First-principles data

| crystal | space group | system | functional | remark | result |
|---|---|---|---|---|---|
| gas-phase reaction Si(OMe)3(hfac) → Si(OMe)3 + hfac | - | hfac: hexafluoroacetylacetonato | ωB97M-V//PBE0-D3(BJ) | not checked against measurements | bond dissociation enthalpy at 298 K 472.3 kJ/mol; Gibbs energy of reaction at 298 K and 1 bar 408 kJ/mol; Gibbs energy of reaction at 500 K and 1 bar 362 kJ/mol; Gibbs energy of reaction at 700 K and 1 bar 317 kJ/mol |
| amorphous SiOCN (hydrogen content 11 at.%, cell composition Si40O40N18C10H14) | - | reaction Si-O + NH3 → Si-NH2 + H-O of one molecule with one Si-O bond, at one 1.68 Å bond picked for a low transition state, with the attacked Si bonded to 2 O, 1 N and 1 C, and the leaving O to 2 Si at an angle of 153° to the bond | PBE0-D3(BJ) on r2SCAN+rVV10 geometries | barely checked against measurements; the glass is a bond-switching model; probably about 0.2 eV too low, to judge by coupled cluster on molecules; the highest of 2 saddles | transition-state energy (relative to the free gas and the empty glass) 0.45 eV |
| GaN | - | F–H defect pair (F_{N}–H_{i}), charge +1, C1 symmetry, local vibrational mode: the 3rd highest of 4 | PBEsol at r2SCAN's lattice | - | harmonic wavenumber (72-site cell, one k-point) 767 cm-1 |
| F-43m InP containing 3.1×10²⁰ cm⁻³ of Sn_In defects (1.56% of In sites) | - | periodic array of neutral dopants, at the undoped r2SCAN+rVV10 lattice, no spin-orbit coupling | LAK on r2SCAN geometries | not checked against measurements | computed band gap of the undoped host 1.599 eV |
| bimolecular gas-phase exchange WF6 + AlCl3 → WClF5 + AlCl2F | - | - | r2SCAN-D4//ωB97X-D3(BJ) | not checked against measurements | reaction enthalpy at 298 K 13.9 kJ/mol |
| Cl–W pair (neutral atoms, isolated) | - | lowest electronic state found, head-on collision, by centre-of-mass energy | scalar-relativistic r2SCAN | not checked against measurements; lacks spin-orbit coupling, which matters here | distance of closest approach (at 1 eV) 1.729 Å; distance of closest approach (at 3 eV) 1.667 Å; distance of closest approach (at 10 eV) 1.525 Å; distance of closest approach (at 30 eV) 1.323 Å; distance of closest approach (at 100 eV) 1.061 Å |
| (110) surface of molybdenum with a 2×1 superstructure of oxygen in threefold hollows at half-monolayer coverage | - | Cl atom (bonded to Hf, and to Mo of the surface) of intact adsorbed HfCl4, coverage 0.89 per nm² | RPBE ΔSCF on r2SCAN+rVV10 geometries | its lab check passed, but had no case like this; at best metastable, as a reacted form is lower | core-level Cl 2p3/2 binding energy (from the Fermi level, calibrated to one measured line) 198.97 eV |
| Si(OH)F2–OSiH3 + H3O⁺(aq) (Si–O acid hydrolysis, SiO2 cluster model) | - | 3 further explicit waters, etchant at 1 mol/L, associative path | ωB97M-V/C-PCM//B3LYP-D4 | this method missed its lab check; probably too high, as the hydronium must stay beside the bond | Gibbs energy barrier at 25 °C (largest rise from the reactants or any minimum reached first) 83.0 kJ/mol; log10 of the Eyring rate per bond in s⁻¹ (25 °C, 1 mol/L of etchant) -1.8 |
| α-Al2O3 | R-3c | Mg–H defect pair (Mg_{Al}–H_{i}), charge +1, spin 1/2, about C1 symmetry, nucleus: Al with 6 O at 1.83 to 1.99 Å, 1.88 Å from the atom with the most spin | HSE06 hybrid DFT | this charge is never the stable one; the isotropic part lacks core polarization | isotropic ²⁷Al hyperfine coupling a -24.1 MHz; axial ²⁷Al hyperfine coupling b (A∥ = a + 2b) 1.10 MHz |
| non-crystalline HfO2 confined between the (001) faces of two TaN electrodes | - | model's only Hf atom bonded to five O in the amorphous HfO2 in a stack | PBEsol on r2SCAN geometries | atoms' shifts narrowly missed their lab check; one small model of the interface; the shift's zero is unsure by a few tenths of an eV; the frozen core made Hf's shifts 21% too large in test molecules | initial-state Hf 4f binding-energy shift (relative to the mean line 3 to 5.5 Å from the metal in the amorphous HfO2) -0.40 eV |
| solid Mo(C5H4tBu)2Br2 | - | molecular crystal, space group P21212, 2 formula units per primitive cell | rev-vdW-DF2 | - | density 1.859 g/cm³; shortest lattice constant 6.963 Å; middle lattice constant 10.301 Å; longest lattice constant 12.409 Å; lowest optical phonon wavenumber at Γ 14 cm-1 |
| reaction of Si(CH3)4 with SiH4 to form CH3Si(CH3)2SiH3 and CH4 in the gas phase | - | - | ωB97M-V//ωB97X-D3(BJ) | not checked against measurements | activation enthalpy at 298 K (from separated reactants, singlet path) 328.7 kJ/mol |